ordered In0.6Ga0.2Al0.2As (R3m, No. 160) was studied in GGA-PBEsol, where its bulk elastic modulus equals 60 GPa. Y4InZn (P4/mmm, No. 123) was studied in GGA-PBEsol, where its bulk elastic modulus equals 54 GPa. Within MACE-MPA-0 (machine-learned potential), ordered Ti3RuZn0.5Cd1.5 (I4mm, No. 107) (remark: doubtful: it relaxed to a cell whose proportions differ from the given one's by over 8%) is found to have a bulk elastic modulus of 106 GPa. CsSnAlF6 (P1, No. 1) was studied in PET-MAD-S 1.6+D3(BJ) (machine-learned potential), where its bulk elastic modulus equals 26 GPa. CsScSe2 (P-3m1, No. 164) was studied in GGA-PBEsol, where its bulk elastic modulus equals 42 GPa. Within MACE-MPA-0 (machine-learned potential), CsAgLi2Sn2S4 (Cm, No. 8) is found to have a bulk elastic modulus of 8 GPa. Within GGA-PBEsol, VMo2W3 (P4/mmm, No. 123) is found to have a bulk elastic modulus of 290 GPa. Cs2BrClF4 (P2/m, No. 10) was studied in GGA-PBEsol, where its bulk elastic modulus equals 12 GPa. ordered Ca3In0.5Ga0.5O (Fm-3m, No. 225) was studied in HSE12s, where its bulk elastic modulus equals 54 GPa. Within GGA-PBEsol, PtPdCd (C2/m, No. 12) is found to have a bulk elastic modulus of 178 GPa. Within GGA-PBEsol, YSc3Ag4 (P4/mmm, No. 123) is found to have a bulk elastic modulus of 87 GPa. Within BEEF-vdW, SrZnC2O6 (R-3, No. 148) is found to have a bulk elastic modulus of 80 GPa. Within GGA-PBEsol, Ta4CP (C2/m, No. 12) is found to have a bulk elastic modulus of 222 GPa. Within MACE-MPA-0 (machine-learned potential), ordered Mg0.2Hg0.8S0.6Te0.4 (R3m, No. 160) is found to have a bulk elastic modulus of 40 GPa. BaHSI (P63mc) was studied in PET-OMAD-S (machine-learned potential), where its bulk elastic modulus equals 18 GPa. Cs2SeCl4Br2 (I4/mmm, No. 139) was studied in GGA-PBEsol, where its bulk elastic modulus equals 11 GPa. Within r²SCAN, Lu4Au3Li (P4/mmm, No. 123) is found to have a bulk elastic modulus of 68 GPa. ordered Cd3BeSe2.5Te1.5 (P3m1, No. 156) was studied in GGA-PBEsol, where its bulk elastic modulus equals 50 GPa. Rb2PdF2Br2 (Pmm2, No. 25) was studied in PET-MAD-S 1.6 (machine-learned potential), where its bulk elastic modulus equals 19 GPa. Ni2AuSn (Fm-3m, No. 225) was studied in MACE-MPA-0 (machine-learned potential), where its bulk elastic modulus equals 157 GPa. ordered K0.5Rb1.5Se0.5Te0.5 (R3m, No. 160) was studied in GGA-PBEsol, where its bulk elastic modulus equals 14 GPa. Within PET-OMat-S (machine-learned potential), LGSe (P3m1, No. 156) is found to have a bulk elastic modulus of 29 GPa. CuCNTe (R3m, No. 160) was studied in PET-OMAD-S (machine-learned potential), where its bulk elastic modulus equals 42 GPa. Ge4C (C2/m) was studied in GFN1-xTB (tight binding), where its bulk elastic modulus equals 87 GPa. Zn3Hg3Se2S4 (Cm) was studied in PET-MAD-S 1.6 (machine-learned potential), where its bulk elastic modulus equals 59 GPa. Within HSE, CaTi2Pt2 (I4/mmm) is found to have a bulk elastic modulus of 124 GPa. Within GGA-PBEsol, InGa5As5Sb (P3m1, No. 156) is found to have a bulk elastic modulus of 62 GPa. Within PET-OMat-S (machine-learned potential), ordered Ba1.5Sr0.5ZnBiSb (Pm, No. 6) is found to have a bulk elastic modulus of 29 GPa. KRb3AuICl2 (Pm, No. 6) was studied in MACE-MPA-0 (machine-learned potential), where its bulk elastic modulus equals 14 GPa. Within MACE-MPA-0 (machine-learned potential), ordered Sn0.5Si2.5Pb (Cm, No. 8) is found to have a bulk elastic modulus of 53 GPa. YAg2Al3 (P6/mmm) was studied in HSE, where its bulk elastic modulus equals 92 GPa. Within MACE-MPA-0 (machine-learned potential), MgZn5S2Te4 (P3m1) is found to have a bulk elastic modulus of 44 GPa.